First-principles data

PBE gives PbTi2ZrO6 [P4/mmm] (remark: doubtful: it includes the strain energy of another functional's geometry) an enthalpy of formation of -2.41 eV atom⁻¹. r2SCAN+rVV10 gives Sn3SiC2 [P3m1] (-1.2% biaxial strain in the (0001) plane) a length of lattice vector a of 3.211 angstrom, a cell parameter along the c axis of 12.29 angstrom, a crystallographic density Dx of 6.178 g/cc, a nearest-neighbor distance averaged over all atoms of 2.118 angstrom, a shortest C–neighbor distance in the first coordination shell of 1.483 angstrom and a longest center-to-vertex distance in the C coordination polyhedron of 1.483 angstrom. PBE predicts that AlCr4CuTe8 [F-43m] (under uniaxial strain of +2.4% in the [110] direction) has a mean atomic volume of 26.5 Å³ per atom. SevenNet-0 (machine-learned potential) predicts that hcp iron [P63/mmc] (+0.75% (10-10) biaxial strain) has a lowest ω_opt(Γ) (< 0 if imaginary) of 129.9 cm-1.